Calculated properties

When perovskite BaZrO3 with 1 Al for Zr and 1 Nb for Zr in 8 formula units (lowest arrangement found, stress-free, space group P4/m, pseudocubic axes a ≤ b ≤ c) is calculated with DFT-LDA (remark: the same calculation in r2SCAN+rVV10 missed its lab check; its symmetry isn't settled), the frequency of the soft mode polarized along a is 95 cm^-1, the soft-mode frequency along the b axis is 95 cm^-1, the c-axis soft-mode frequency is 100 cm^-1, the soft-mode fraction of the ionic dielectric constant along a is 0.20, the fractional soft-mode contribution to ε<sub>ion</sub> along b is 0.20 and the soft-mode fraction of the ionic dielectric constant along c is 0.58.
We ran DFT-LDA on perovskite BaTiO3 with 1 La for Ba and 1 Na for Ba in 8 formula units (lowest arrangement found, stress-free, space group Cm, pseudocubic axes a ≤ b ≤ c) (remark: the same calculation in r2SCAN+rVV10 missed its lab check; the cell is polar, so this may be a frozen ferroelectric's response) and found that its frequency of the soft mode polarized along a is 74 cm^-1, its soft-mode frequency along the b axis is 78 cm^-1, its c-axis soft-mode frequency is 78 cm^-1, its soft-mode fraction of the ionic dielectric constant along a is 0.64, its fractional soft-mode contribution to ε<sub>ion</sub> along b is 0.26 and its soft-mode fraction of the ionic dielectric constant along c is 0.26.
When KTaO<sub>3</sub> (perovskite) ((110) film at 0% biaxial strain, space group Pm-3m, pseudocubic axes a ≤ b) is calculated with DFT (PBEsol) (remark: the same calculation in r2SCAN+rVV10 missed its lab check; r2SCAN+rVV10 missed a lab check of how strain shifts anatase's soft mode; the soft mode is very sensitive to the pseudopotentials), the frequency of the soft mode polarized along a is 72 cm^-1, the soft-mode frequency along the b axis is 72 cm^-1, the c-axis soft-mode frequency is 74 cm^-1, the soft-mode fraction of the ionic dielectric constant along a is 0.97, the fractional soft-mode contribution to ε<sub>ion</sub> along b is 0.97 and the soft-mode fraction of the ionic dielectric constant along c is 0.97.
We ran DFT (PBEsol) on rutile-phase TiO<sub>2</sub> containing 2 Ga and 1 Mo in place of Ti atoms per 16 formula units (lowest arrangement found, stress-free, space group Cm, the ideal rutile cell's axes a ≤ b) (remark: the same calculation in r2SCAN+rVV10 missed its lab check; functionals disagree on whether it's polar; the cell is polar, so this may be a frozen ferroelectric's response; undoped rutile TiO2 comes out much too soft) and found that its frequency of the soft mode polarized along a is 48 cm^-1, its soft-mode frequency along the b axis is 48 cm^-1, its c-axis soft-mode frequency is 58 cm^-1, its soft-mode fraction of the ionic dielectric constant along a is 0.38, its fractional soft-mode contribution to ε<sub>ion</sub> along b is 0.38 and its soft-mode fraction of the ionic dielectric constant along c is 0.45.
We ran DFT-LDA on Na/Nb co-doped BaTiO<sub>3</sub> perovskite (4 Na replacing Ba and 4 Nb replacing Ti per 8 f.u.) (one quasi-random cell, stress-free, space group Cc, pseudocubic axes a ≤ b ≤ c) (remark: the same calculation in r2SCAN+rVV10 missed its lab check; the cell is polar, so this may be a frozen ferroelectric's response) and found that its frequency of the soft mode polarized along a is 68 cm^-1, its soft-mode frequency along the b axis is 83 cm^-1, its c-axis soft-mode frequency is 83 cm^-1, its soft-mode fraction of the ionic dielectric constant along a is 0.19, its fractional soft-mode contribution to ε<sub>ion</sub> along b is 0.13 and its soft-mode fraction of the ionic dielectric constant along c is 0.13.
We ran r²SCAN+rVV10 on perovskite SrHfO3 with 1 Na for Sr and 1 F for O in 8 formula units (lowest arrangement found, stress-free, space group Pm, pseudocubic axes a ≤ b ≤ c) (remark: this method missed its lab check; its force constants are noisier than usual) and found that its frequency of the soft mode polarized along a is 196 cm^-1, its soft-mode frequency along the b axis is 136 cm^-1, its c-axis soft-mode frequency is 232 cm^-1, its soft-mode fraction of the ionic dielectric constant along a is 0.10, its fractional soft-mode contribution to ε<sub>ion</sub> along b is 0.16 and its soft-mode fraction of the ionic dielectric constant along c is 0.10.
When an anatase-type TiO<sub>2</sub>–SiO<sub>2</sub> superlattice with (001) stacking (2 and 1 cation planes in turn, stress-free, space group C2/c, the ideal anatase cell's axes a ≤ b) is calculated with r²SCAN+rVV10 (remark: this method missed its lab check), the frequency of the soft mode polarized along a is 388 cm^-1, the soft-mode frequency along the b axis is 388 cm^-1, the c-axis soft-mode frequency is 467 cm^-1, the soft-mode fraction of the ionic dielectric constant along a is 0.17, the fractional soft-mode contribution to ε<sub>ion</sub> along b is 0.17 and the soft-mode fraction of the ionic dielectric constant along c is 0.76.